First-principles data

Calculations on zinc iron oxide (ZnFe₂O₄) (I4₁/amd) with MS-B86bl yield a net moment of 0.0 μB/atom.

With optB86b-vdW, we obtain for CrAu₃ intermetallic (P6₃/mmc) (spiral order, spins rotating in 90° steps) a net moment of 0.0 μB/atom.